DFT results

| formula | symmetry | method | remark | net spin moment [Bohr magnetons per atom] |
|---|---|---|---|---|
| InGa2AsP2 | C2 | r2SCAN+rVV10 | - | 0.00 |
| Bi2TlRa2 | Immm | r2SCAN+rVV10 | - | 0.00 |
| NiLaAsN | P4/nmm | r²SCAN | the magnetic order is undecided | 0.12 |
| LiCaBi | Pnma | r2SCAN+rVV10 | - | 0.00 |
| Au2InGaS4 | P2/m | r²SCAN | - | 0.00 |
| C2H | P-3m1 | DFT-LDA | - | 0.00 |
| sulvanite-type Cu3NbS4 | P-43m | HSE | - | 0.00 |
| MgRb2Br4 | I4/mmm | r2SCAN+rVV10 | - | 0.00 |
| VNbK2O6 | C2/m | GGA-PBEsol | - | 0.00 |
| RaIrSb | P213 | r²SCAN | - | 0.00 |
| Sn4KRb | Imm2 | r²SCAN | - | 0.00 |
| OsPdP2Se2 | P21 | GGA-PBEsol | - | 0.00 |
| Au2RbCs4Cl3 | P4/mmm | r2SCAN+rVV10 | - | 0.00 |
| La2RuGe | Amm2 | GGA-PBE | - | 0.00 |
| BiAu3 | Pm-3n | r²SCAN | - | 0.00 |
| Y2CI | P63/mmc | GGA-PBE | - | 0.00 |
| GaZnON | P3m1 | r2SCAN+rVV10 | - | 0.00 |
| GaHgBSe4 | Pc | r2SCAN+rVV10 | - | 0.00 |
| Th2AlH5 | I4/mcm | r2SCAN+rVV10 | - | 0.00 |
| CsSrPSeS3 | Pnma | r2SCAN+rVV10 | - | 0.00 |
| ZrCs2I2Cl4 | I4/mmm | r2SCAN+rVV10 | - | 0.00 |
| NaMo6S8 | P-1 | r²SCAN | - | 0.00 |
| ThZnN2 | P63/mmc | r²SCAN | - | 0.00 |
| GaCuPtNi | Pmmm | r²SCAN | - | 0.00 |
| Tl3NaTe4 | I422 | r2SCAN+rVV10 | - | 0.00 |
| AlSbI | P-3m1 | rev-vdW-DF2 | - | 0.00 |
| SnHg2Se4 | I-4 | optB86b-vdW | - | 0.00 |
| AuKPo | Pmma | GGA-PBEsol | - | 0.00 |
| Ga4Mn | Im-3m | r²SCAN | - | 0.00 |
| NO3Br | P21 | r2SCAN+D4 | - | 0.00 |
| SnBeAcH | P3m1 | r²SCAN | - | 0.00 |
| TaTlBr5Cl3 | P1 | r²SCAN | - | 0.00 |